DFT-r2SCAN gives rhombohedral TiHfN₂ (space group R3̄m, no. 166) a ⟨γ⟩_Wulff of 1.56 J m-2, a largest {hkl} Wulff area fraction of 100 %, an equilibrium morphology flatness of 1.01, an elongation of the Wulff shape of 1, a Wulff shape sphericity Ψ of 0.81 and a formation energy at a particle size of 5 nm of -1.736 eV/atom.
DFT-PBEsol predicts that face-centered cubic Ir has a ⟨γ⟩_Wulff of 2.83 J m-2, an equilibrium morphology flatness of 1, an elongation of the Wulff shape of 1, a Wulff shape sphericity Ψ of 0.91 and a formation energy at a particle size of 5 nm of 0.326 eV/atom.
DFT-PBEsol gives Be3Sc2Si6O18 (space group P6/mcc) (remark: with most of the surface rearranged) a ⟨γ⟩_Wulff of 1.54 J m-2, a largest {hkl} Wulff area fraction of 42 %, an equilibrium morphology flatness of 1, an elongation of the Wulff shape of 1.08 and a formation energy at a particle size of 5 nm of -2.838 eV/atom.
DFT-r2SCAN gives orthorhombic Ti₂Si₃Se (space group Cmcm, no. 63) a ⟨γ⟩_Wulff of 0.43 J m-2, a largest {hkl} Wulff area fraction of 80 %, an equilibrium morphology flatness of 7.49, an elongation of the Wulff shape of 1.15, a Wulff shape sphericity Ψ of 0.49 and a formation energy at a particle size of 5 nm of -0.639 eV/atom.
DFT-r2SCAN predicts that monoclinic Hf₄O₁₀Te (space group P2₁, no. 4) has a ⟨γ⟩_Wulff of 0.69 J m-2, a largest {hkl} Wulff area fraction of 57 % and an equilibrium morphology flatness of 2.96.
r2SCAN+rVV10 predicts that tetragonal BiSn₂Ga (space group I4̄2d, no. 122) (face: (0 0 1)) has a ⟨γ⟩_Wulff of 0.59 J m-2, an equilibrium morphology flatness of 1.03, an elongation of the Wulff shape of 1, a Wulff shape sphericity Ψ of 0.93, a formation energy at a particle size of 5 nm of 0.210 eV/atom and a relative area of the {001} form in the equilibrium morphology of 7 %.
DFT-r2SCAN predicts that tetragonal Al₂MgO₄ (space group P4₁22, no. 91) has a ⟨γ⟩_Wulff of 1.65 J m-2, a largest {hkl} Wulff area fraction of 61 %, an equilibrium morphology flatness of 1, an elongation of the Wulff shape of 1.2, a Wulff shape sphericity Ψ of 0.86 and a formation energy at a particle size of 5 nm of -3.102 eV/atom. When Al2MgO4 (spinel, Fd-3m) is measured, the mean surface energy is 1.8 J/m² (surface enthalpy, average over faces, derived indirectly, oxide melt solution calorimetry).
DFT-r2SCAN gives cubic V₃LiO₄ (space group Pm3̄m, no. 221) (face: (3 1 0)) a ⟨γ⟩_Wulff of 1.26 J m-2, an equilibrium morphology flatness of 1, an elongation of the Wulff shape of 1 and a formation energy at a particle size of 5 nm of -2.284 eV/atom.
DFT-r2SCAN predicts that trigonal Nb₂MgCO₂ (space group P3̄m1, no. 164) has a ⟨γ⟩_Wulff of 1.36 J m-2, an equilibrium morphology flatness of 1.07, an elongation of the Wulff shape of 1, a Wulff shape sphericity Ψ of 0.88 and a formation energy at a particle size of 5 nm of -1.714 eV/atom.
DFT-r2SCAN gives orthorhombic CoFe₂Ba (space group Cmcm, no. 63) a ⟨γ⟩_Wulff of 0.62 J m-2, an equilibrium morphology flatness of 1.05, an elongation of the Wulff shape of 1.62, a Wulff shape sphericity Ψ of 0.90 and a formation energy at a particle size of 5 nm of 0.566 eV/atom.
DFT-r2SCAN gives V₂GaO₄ spinel (space group Fd3̄m, no. 227) a ⟨γ⟩_Wulff of 1.35 J m-2, an equilibrium morphology flatness of 1, an elongation of the Wulff shape of 1 and a formation energy at a particle size of 5 nm of -2.305 eV/atom.
DFT-r2SCAN predicts that Bi2GeMoO8 (space group P21/m) has a ⟨γ⟩_Wulff of 0.28 J m-2, a largest {hkl} Wulff area fraction of 55 %, an equilibrium morphology flatness of 1.95, an elongation of the Wulff shape of 1.42, a Wulff shape sphericity Ψ of 0.76 and a formation energy at a particle size of 5 nm of -1.677 eV/atom.
DFT-r2SCAN predicts that Hf7TeO16 (space group P21) has a ⟨γ⟩_Wulff of 0.71 J m-2, a largest {hkl} Wulff area fraction of 62 % and an equilibrium morphology flatness of 3.41.
DFT-r2SCAN gives orthorhombic PbNi₂Co₁₅ (space group Cmcm, no. 63) a ⟨γ⟩_Wulff of 0.43 J m-2, a largest {hkl} Wulff area fraction of 87 % and an elongation of the Wulff shape of 1.
DFT-r2SCAN predicts that tetragonal Ti₃KON₃ (space group P4/nmm, no. 129) has a ⟨γ⟩_Wulff of 0.56 J m-2, a largest {hkl} Wulff area fraction of 61 %, an equilibrium morphology flatness of 3.69, an elongation of the Wulff shape of 1, a Wulff shape sphericity Ψ of 0.69 and a formation energy at a particle size of 5 nm of -1.826 eV/atom.
DFT-r2SCAN predicts that trigonal Sc₆Hg₂N₃S₂ (space group P3̄m1, no. 164) has a ⟨γ⟩_Wulff of 1.05 J m-2, an equilibrium morphology flatness of 1.12, an elongation of the Wulff shape of 1, a Wulff shape sphericity Ψ of 0.87 and a formation energy at a particle size of 5 nm of -1.556 eV/atom.